Pca2_1 Hf0.5Zr0.5O2(111) ferroelectric capacitor with Ir(111) electrodes under short-circuit boundary conditions, 6 cation planes thick, ordered alloy, fcc Ir strained to fit the film, abrupt single-domain model, polarization counted from cubic fluorite, with 1 O added for each outermost cation at its top interface, at the bottom electrode
functional: RPBE on r2SCAN+rVV10 geometries
remark: the same calculation in r2SCAN+rVV10 missed its lab check; includes any change in the interface's bonding
change in the electron barrier on polarization switching (pointing away from the electrode minus toward it): -0.12 eV

cubic Mo3Si in Pm-3n, no. 223, vacancy-mediated Ca diffusion, on Mo's site, paired with a vacancy of Mo
functional: RPBE on r2SCAN geometries
remark: not checked against measurements; activation energies built on it missed their lab check
migration barrier (along [010]): 4.02 eV
upper bound on the migration barrier (in all three dimensions): 4.21 eV
top of the highest hop in which the guest moves (above the lowest guest-vacancy pair): 4.02 eV